First-principles data

1. trisilylamine adsorbed on amorphous Si3N4 with 4.3 NH2 and 4.3 NH per nm², adsorbed without dissociation, 0.86/nm²: r²SCAN+rVV10 (remark: one small patch, and a learned potential made the glass; the surface is metastable, as it has a lower form) shortest non-bonded adsorbate Si to surface N distance 2.56 Å, largest Δr(Si–N) upon adsorption 0.053 Å